DFT-LDA predicts that C1 Se2 [Pa-3, No. 205] (at a pressure of 1 GPa) has an enthalpy relative to the R-3c phase of 1.350 meV/atom.